Within rev-vdW-DF2, Mo(NH3)F4* decomposition to Mo(NH3)F3* + F* over Mo/N-terminated β-Mo2N(001) (remark: this method missed its lab check) is found to have a forward activation barrier from the adsorbed reactant of 1.08 eV.